First-principles data

Sn single atom on a free-standing 1H-WSe2 monolayer with a single O-for-Se substitution in the top Se layer by rev-vdW-DF2 on r2SCAN+rVV10 geometries (remark: not checked against measurements; assumes that the spin changes freely) -> energy barrier for penetration through the sheet from above, measured from the landing site 5.01 eV, activation energy for passing through the sheet from below, starting from the landing site 4.76 eV
dissociative electron attachment to gas-phase PH2F yielding PHF⁻ + H by ωB97M-V//ωB97X-D3(BJ) (remark: not checked against measurements) -> thermochemical threshold at 0 K 2.28 eV